DFT results

HSE06 on r2SCAN geometries run on amorphous In-Ga-Zn oxide (In:Ga:Zn = 1:1:2), O atom (bonded to 1 In and 3 Zn; 2.55 Å from the defect) at an O vacancy holding two H (charge 0; as two H on metals; the missing O was bonded to 2 In and 2 Zn; nearest metals Zn at 2.1 Å, Zn at 2.2 Å, In at 2.2 Å, In at 2.5 Å and Zn at 3.5 Å) (remark: such values missed their lab check; a learned potential made the glass) finished: C_Q (e²qQ/h) of ¹⁷O = -0.98 MHz
LAK on r2SCAN geometries run on amorphous In2O3 (a-In2O3), O atom (bonded to 3 In; 3.25 Å from the defect) at an O vacancy (charge 0; the missing O was bonded to 4 In; nearest metals In at 1.8 Å, In at 2.0 Å, In at 2.6 Å, In at 3.0 Å and In at 3.7 Å) (remark: such values missed their lab check; a learned potential made the glass; it may ionize in a larger cell) finished: C_Q (e²qQ/h) of ¹⁷O = 5.20 MHz
LAK on r2SCAN geometries run on amorphous oxide of In and Ga in the atomic ratio 1:1, O atom (bonded to 4 In; 3.23 Å from the defect) at an O vacancy holding one H (charge +1; as H on metal; the missing O was bonded to 2 In and 1 Ga; nearest metals In at 1.8 Å, In at 2.0 Å, Ga at 2.8 Å, In at 3.6 Å and Ga at 3.7 Å) (remark: such values missed their lab check; a learned potential made the glass; includes a lasting rearrangement of the glass) finished: C_Q (e²qQ/h) of ¹⁷O = -3.36 MHz
r2SCAN meta-GGA run on a-InGaZnO4 (cooling rate 3 K/ps), O atom (bonded to 1 In and 2 Ga at 1.90 to 2.11 Å), pristine structure from quench run 1 (remark: such values missed their lab check; a learned potential made the glass) finished: C_Q (e²qQ/h) of ¹⁷O = 4.05 MHz, quadrupolar asymmetry parameter ηQ = 0.57
HSE06 on r2SCAN geometries run on amorphous oxide of In and Zn in the atomic ratio 1:1, O atom (bonded to 2 In and 2 Zn; 2.79 Å from the defect) at an O vacancy holding two H (charge +2; as one H on metal and a hydroxyl; the missing O was bonded to 2 In and 1 Zn; nearest metals Zn at 1.9 Å, In at 2.0 Å, In at 2.3 Å, In at 3.2 Å and In at 3.4 Å) (remark: such values missed their lab check; a learned potential made the glass; the sign means little, as η is near 1) finished: C_Q (e²qQ/h) of ¹⁷O = 2.77 MHz
LAK on r2SCAN geometries run on amorphous oxide of In and Zn in the atomic ratio 5:1, O atom (bonded to 4 In; 3.40 Å from the defect) at an O vacancy holding one H (charge +1; as H on metal; the missing O was bonded to 4 In; nearest metals In at 2.2 Å, In at 2.3 Å, In at 2.5 Å, In at 2.7 Å and Zn at 2.9 Å) (remark: such values missed their lab check; a learned potential made the glass; the sign means little, as η is near 1) finished: C_Q (e²qQ/h) of ¹⁷O = -2.79 MHz
HSE06 on r2SCAN geometries run on amorphous oxide of In and Ga in the atomic ratio 3:1, O atom (bonded to 4 In; 3.20 Å from the defect) at an O vacancy holding one H (charge +1; as H on metal; the missing O was bonded to 3 In and 1 Ga; nearest metals In at 2.1 Å, In at 2.4 Å, In at 2.5 Å, Ga at 3.2 Å and Ga at 3.4 Å) (remark: such values missed their lab check; a learned potential made the glass; includes a lasting rearrangement of the glass) finished: C_Q (e²qQ/h) of ¹⁷O = -2.66 MHz
r2SCAN meta-GGA run on amorphous InGaZnO_x (In/Ga/Zn molar ratio 1/3/2), O atom (bonded to 1 In and 2 Ga; 2.35 Å from the defect) at interstitial H (charge +1; as a hydroxyl; nearest metals Zn at 2.4 Å, In at 2.4 Å, Zn at 2.5 Å, Zn at 2.7 Å and Zn at 2.7 Å) (remark: such values missed their lab check; a learned potential made the glass) finished: C_Q (e²qQ/h) of ¹⁷O = 5.33 MHz, quadrupolar asymmetry parameter ηQ = 0.29